We ran r2SCAN+rVV10 on CeK3Se6Y2 (space group C2/m) (temperature: 300 K) and found that its wavenumber below which vibrational modes carry 50% of the heat current is 62 cm^-1 and its wavenumber below which vibrational modes carry 90% of the heat current is 129 cm^-1.
When CaLa2O6Pt (space group P2_1/c) (temperature: 600 K) is calculated with r2SCAN, the wavenumber below which vibrational modes carry 50% of the heat current is 49 cm^-1 and the wavenumber below which vibrational modes carry 90% of the heat current is 147 cm^-1.
We ran r2SCAN+U on Na2NiO2 (space group Cmc21) (at 600 K) and found that its wavenumber below which vibrational modes carry 50% of the heat current is 117 cm^-1 and its wavenumber below which vibrational modes carry 90% of the heat current is 300 cm^-1.
When maleevite (B2BaO8Si2) (temperature: 300 K) is calculated with r2SCAN, the wavenumber below which vibrational modes carry 50% of the heat current is 59 cm^-1 and the wavenumber below which vibrational modes carry 90% of the heat current is 355 cm^-1.
When CaLa2Te4 (space group P2/m) (temperature: 600 K) is calculated with r2SCAN+rVV10, the wavenumber below which vibrational modes carry 50% of the heat current is 35 cm^-1 and the wavenumber below which vibrational modes carry 90% of the heat current is 94 cm^-1.
We ran r2SCAN on β-Cu2O7V2 (temperature: 300 K) and found that its wavenumber below which vibrational modes carry 50% of the heat current is 53 cm^-1 and its wavenumber below which vibrational modes carry 90% of the heat current is 280 cm^-1.
When ClHg2P3 (space group C2/c) (temperature: 300 K) is calculated with r2SCAN, the wavenumber below which vibrational modes carry 50% of the heat current is 39 cm^-1 and the wavenumber below which vibrational modes carry 90% of the heat current is 186 cm^-1.
When Ba3Sc2TeO9 (space group P63mc) (at 600 K) is calculated with r2SCAN, the wavenumber below which vibrational modes carry 50% of the heat current is 60 cm^-1 and the wavenumber below which vibrational modes carry 90% of the heat current is 325 cm^-1.
We ran r2SCAN on Nb2O3 (space group R-3) (at 600 K) and found that its wavenumber below which vibrational modes carry 50% of the heat current is 64 cm^-1 and its wavenumber below which vibrational modes carry 90% of the heat current is 142 cm^-1.
We ran r2SCAN on Ag2BaF2Se2Sr (space group P4mm) (temperature: 300 K) and found that its wavenumber below which vibrational modes carry 50% of the heat current is 50 cm^-1 and its wavenumber below which vibrational modes carry 90% of the heat current is 246 cm^-1.
We ran r2SCAN on InN4TaZn2 (space group Pmn2_1) (temperature: 300 K) and found that its wavenumber below which vibrational modes carry 50% of the heat current is 60 cm^-1 and its wavenumber below which vibrational modes carry 90% of the heat current is 149 cm^-1.
When ScCl3 (space group R-3) (at 300 K) is calculated with r2SCAN+rVV10, the wavenumber below which vibrational modes carry 50% of the heat current is 47 cm^-1 and the wavenumber below which vibrational modes carry 90% of the heat current is 124 cm^-1.
When NZn3Zr3 (space group Fd-3m) (temperature: 600 K) is calculated with r2SCAN, the wavenumber below which vibrational modes carry 50% of the heat current is 63 cm^-1 and the wavenumber below which vibrational modes carry 90% of the heat current is 137 cm^-1.
We ran r2SCAN on Ba2F2S3V (space group Pnma) (temperature: 300 K) and found that its wavenumber below which vibrational modes carry 50% of the heat current is 39 cm^-1 and its wavenumber below which vibrational modes carry 90% of the heat current is 113 cm^-1.
When CoTiTeO6 (space group P-31c) (at 300 K) is calculated with r2SCAN+U, the wavenumber below which vibrational modes carry 50% of the heat current is 71 cm^-1 and the wavenumber below which vibrational modes carry 90% of the heat current is 203 cm^-1.
When ordered Ba0.5Sr0.5F2 (space group I4_1/amd) (temperature: 300 K) is calculated with r2SCAN, the wavenumber below which vibrational modes carry 50% of the heat current is 49 cm^-1 and the wavenumber below which vibrational modes carry 90% of the heat current is 180 cm^-1.
We ran r2SCAN on Bi2HfMgO6 (space group R3) (temperature: 300 K) and found that its wavenumber below which vibrational modes carry 50% of the heat current is 37 cm^-1 and its wavenumber below which vibrational modes carry 90% of the heat current is 99 cm^-1.
We ran r2SCAN on Ag2GeMgS4 (space group Pmn2_1) (temperature: 300 K) and found that its wavenumber below which vibrational modes carry 50% of the heat current is 27 cm^-1 and its wavenumber below which vibrational modes carry 90% of the heat current is 122 cm^-1.
We ran r2SCAN+rVV10 on chalcopyrite ZnGeSb2 (space group I-42d) (at 600 K) and found that its wavenumber below which vibrational modes carry 50% of the heat current is 36 cm^-1 and its wavenumber below which vibrational modes carry 90% of the heat current is 81 cm^-1.
When spinel Al5CuS8 (temperature: 300 K) is calculated with r2SCAN, the wavenumber below which vibrational modes carry 50% of the heat current is 52 cm^-1 and the wavenumber below which vibrational modes carry 90% of the heat current is 194 cm^-1.
When AlCuSe4Zn2 (space group I-42m) (temperature: 600 K) is calculated with r2SCAN, the wavenumber below which vibrational modes carry 50% of the heat current is 38 cm^-1 and the wavenumber below which vibrational modes carry 90% of the heat current is 77 cm^-1.
When 15R-SZn (temperature: 300 K) is calculated with r2SCAN, the wavenumber below which vibrational modes carry 50% of the heat current is 50 cm^-1 and the wavenumber below which vibrational modes carry 90% of the heat current is 96 cm^-1.
We ran r2SCAN on Al6O11Sr2 (space group Pnnm) (temperature: 600 K) and found that its wavenumber below which vibrational modes carry 50% of the heat current is 111 cm^-1 and its wavenumber below which vibrational modes carry 90% of the heat current is 545 cm^-1.
When Mg2N8Si5 (space group Cc) (temperature: 600 K) is calculated with r2SCAN, the wavenumber below which vibrational modes carry 50% of the heat current is 77 cm^-1 and the wavenumber below which vibrational modes carry 90% of the heat current is 418 cm^-1.
When NaAl(CO3)(OH)2 (space group Imma) (at 300 K) is calculated with r2SCAN, the wavenumber below which vibrational modes carry 50% of the heat current is 88 cm^-1 and the wavenumber below which vibrational modes carry 90% of the heat current is 471 cm^-1.
We ran r2SCAN on Nb2Co2GaSb (space group I-42d) (at 300 K) and found that its wavenumber below which vibrational modes carry 50% of the heat current is 89 cm^-1 and its wavenumber below which vibrational modes carry 90% of the heat current is 188 cm^-1.
When CrFO3Se (space group P-1) (temperature: 600 K) is calculated with r2SCAN+U, the wavenumber below which vibrational modes carry 50% of the heat current is 66 cm^-1 and the wavenumber below which vibrational modes carry 90% of the heat current is 271 cm^-1.
When CdTe3Zn2 (space group Cc) (temperature: 300 K) is calculated with r2SCAN+rVV10, the wavenumber below which vibrational modes carry 50% of the heat current is 26 cm^-1 and the wavenumber below which vibrational modes carry 90% of the heat current is 72 cm^-1.
We ran r2SCAN on Ga2MnS3Se (space group P1) (temperature: 600 K) and found that its wavenumber below which vibrational modes carry 50% of the heat current is 43 cm^-1 and its wavenumber below which vibrational modes carry 90% of the heat current is 76 cm^-1.
We ran r2SCAN+U on CoCO3 (space group Pnma) (at 600 K) and found that its wavenumber below which vibrational modes carry 50% of the heat current is 89 cm^-1 and its wavenumber below which vibrational modes carry 90% of the heat current is 228 cm^-1.
When Cl14FeZr6 (space group Cmce) (temperature: 300 K) is calculated with r2SCAN+rVV10, the wavenumber below which vibrational modes carry 50% of the heat current is 27 cm^-1 and the wavenumber below which vibrational modes carry 90% of the heat current is 54 cm^-1.
When CaO9V4 (space group P4/n) (temperature: 300 K) is calculated with r2SCAN+U, the wavenumber below which vibrational modes carry 50% of the heat current is 66 cm^-1 and the wavenumber below which vibrational modes carry 90% of the heat current is 251 cm^-1.